Simulation summary

1. H/Si(110) surface, H-covered everywhere but the reaction site, reaction SiH3CH3(g) → SiH2CH3* + H* (dissociative adsorption) at two top atoms that surface each other across a trough (bare Si and bare Si), 1.25 nm² cell: r²SCAN+rVV10 transition-state interatomic distance of the Si–Si bond made in the reaction 3.38 angstrom, transition-state interatomic distance of the H–Si bond made in the reaction 1.72 angstrom, R(Si-H) in the transition-state geometry, bond broken 1.62 angstrom, lower bound on the imaginary vibrational wavenumber of the transition state 64 cm⁻¹